Simulation summary

When NaCl-type scandium monocarbide is calculated with r2SCAN, the density is 3.69 g/cm³, the cohesive energy is 6.07 eV/atom and the states at Fermi level is 0.675 per eV per atom. Measurements on it find a density of 3.59 g/cm³.